Computed values

platinum monogermanide [#194] by r²SCAN -> hyperbolic window width ΔE 0.00 eV, CIELAB chroma 2, L* value 81, a* value 0.00, b* -2, minimum plasma frequency over polarization directions 6.56 eV
KPd3IrTe5 [R3m] by r2SCAN+rVV10 -> hyperbolic window width ΔE 0.00 eV, CIELAB chroma 17, L* value 80, a* value 1, b* 17, minimum plasma frequency over polarization directions 1.02 eV
Pd₂Cu₂Cd₃Sn [#166] by r2SCAN+rVV10 -> hyperbolic window width ΔE 0.00 eV, CIELAB chroma 15, L* value 75, a* value 14, b* 5, minimum plasma frequency over polarization directions 7.00 eV
CuBi [#51] by r²SCAN -> hyperbolic window width ΔE 0.00 eV, CIELAB chroma 3, L* value 81, a* value 2, b* -2, minimum plasma frequency over polarization directions 2.33 eV